Calculated properties

| Crystal | Symmetry | System | Functional | Result |
|---|---|---|---|---|
| O₇SrV₃ | Pmmn, no. 59 | (101) slab, terminated by O (out of VO), with 2 O, Sr, V (out of VO) and 2 O beneath | r2SCAN+U | sphere-integrated magnetisation of the outermost vanadium atoms 0.70 μ_B |
| tetragonal Heusler FeRh₂Sb | - | (101) slab, terminated by a half layer of Fe, with Rh beneath | DFT (r2SCAN) | sphere-integrated magnetisation of the outermost iron atoms 3.26 μ_B |
| Cl₆CsW | C2/c, no. 15 | (101̄) slab, Cl-terminated, with Cl and Cl beneath | r2SCAN+U+rVV10 | sphere-integrated magnetisation of the outermost tungsten atoms 0.63 μ_B |
| O₄PtV | I4₁md, no. 109 | (110) slab, terminated by 2 O, with PtV beneath | DFT (r2SCAN) | sphere-integrated magnetisation of the outermost vanadium atoms 0.01 μ_B |
| HfMnO₈Sb₂ | Cmmm, no. 65 | (010) slab, terminated by 2 O, with MnHfSb₂O₄ beneath | r2SCAN+U | sphere-integrated magnetisation of the outermost manganese atoms 4.19 μ_B |
| C15 HfFe2 | Fd-3m | (100) surface, ending in half a plane of Hf over 2 Fe | DFT (r2SCAN) | sphere-integrated magnetisation of the outermost hafnium atoms 0.56 μ_B; sphere-integrated magnetisation of the outermost iron atoms 2.79 μ_B |
| P₄S₁₂U | I4₁/a, no. 88 | (101) slab, terminated by 2 S, with S and P beneath | r2SCAN+rVV10 | sphere-integrated magnetisation of the outermost uranium atoms 1.90 μ_B |
| B₂CrNb₂ | P4/mbm, no. 127 | (100) slab, terminated by a half layer of Cr, with B beneath | DFT (r2SCAN) | sphere-integrated magnetisation of the outermost chromium atoms 3.44 μ_B |
| C14 TiZn₂ | P6₃/mmc, no. 194 | (101̄0) slab, Ti₂Zn-terminated, with 2 Zn beneath | DFT (r2SCAN) | sphere-integrated magnetisation of the outermost titanium atoms 1.10 μ_B |
| tetragonal trirutile CrO₆Ta₂ | - | (001) slab, terminated by a half layer of CrO₂, with TaO₂ beneath | DFT (r2SCAN) | sphere-integrated magnetisation of the outermost chromium atoms 3.21 μ_B |
| SrCu2(SeO3)2Cl2 | P21 | (101) surface, ending in CuCl over SeO | DFT (r2SCAN) | sphere-integrated magnetisation of the outermost copper atoms 0.61 μ_B |
| Co₂CuNi₃ | P4/mmm, no. 123 | (100) slab, terminated by a half layer of Co₂Cu, with 3 Ni beneath | DFT (r2SCAN) | sphere-integrated magnetisation of the outermost cobalt atoms 2.09 μ_B; sphere-integrated magnetisation of the outermost nickel atoms 0.77 μ_B |
| wilkmanite (Ni3Se4) | C2/m | (100) surface, ending in Ni over Se | DFT (r2SCAN) | sphere-integrated magnetisation of the outermost nickel atoms 0.64 μ_B |
| Ir₆MnW | P4/mmm, no. 123 | (100) slab, terminated by a half layer of MnIr, with 2 Ir beneath | DFT (r2SCAN) | sphere-integrated magnetisation of the outermost manganese atoms 4.09 μ_B |
| BaFe2(P2O7)2 | P-1 | (001) surface, ending in half a plane of Ba over O | r2SCAN+U | sphere-integrated magnetisation of the outermost iron atoms 3.96 μ_B |
| CeP₂Rh₂ | P4/nmm, no. 129 | (001) slab, terminated by a half layer of P, with Rh beneath | DFT (r2SCAN) | sphere-integrated magnetisation of the outermost cerium atoms 0.63 μ_B |